Simulation summary

Formula & Symmetry & Case & Theory & Remark & Result \\
\hline
diamond-cubic Ge & Fd-3m & interstitial Ti (Ti_i), +1 charge state, total spin 3/2, roughly tetrahedral (Td) symmetry, at the experimental lattice & DD-PBE0 on HSE06 geometries & - & total net spin on germanium atoms 1.33 electrons; total net spin on titanium atoms 1.67 electrons \\
zinc-blende SiGe & - & Pt substituting for Si (Pt_Si), chemically ordered alloy, defect charge +1, spin state S = 1/2, approximate point group C3v & PBEsol on HSE06 geometries & sensitive to the k-mesh & total net spin on germanium atoms 0.49 electrons; total net spin on platinum atoms 0.18 electrons; total net spin on silicon atoms 0.33 electrons \\
alpha-quartz GeO2 & P3121 & Y on Ge's site, charge +2, spin 3/2, about C1 symmetry & r2SCAN on HSE06 geometries & a lower, rearranged state exists; a state with opposed spins is lower; the ground state is unsure & total net spin on germanium atoms -0.04 electrons; total net spin on oxygen atoms 3.05 electrons; total net spin on yttrium atoms -0.02 electrons \\
cubic Y2O3 & Ia-3 & Ge on Y's site next to Si on Y's site, charge +1, spin 1/2, on the Y site with 6 O at a mean 2.28 Å and the Y site with 6 O at a mean 2.28 Å, about C1 symmetry & PBEsol on HSE06 geometries & this charge is never the stable one & total net spin on germanium atoms 0.44 electrons; total net spin on oxygen atoms 0.50 electrons; total net spin on silicon atoms 0.00 electrons; total net spin on yttrium atoms 0.06 electrons \\